First-principles data

Formula & Case & Method & Remark & Isotropic ²⁹Si hyperfine parameter A$_{iso}$ [MHz] & ²⁹Si anisotropic hyperfine parameter b (with A∥ = a + 2b) [MHz] \\
\hline
c-silicon & hydrogen–silver complex (H$_\text{i}$–Ag$_\text{Si}$), charge 0, spin 1, about C3v symmetry, nucleus: Si with 4 Si at 2.34 to 2.36 Å, 3.71 Å from the atom with the most spin, mean of 9 alike & PBEsol on HSE06 geometries & not fully relaxed; the isotropic part lacks core polarization & -8.29 & -1.83 \\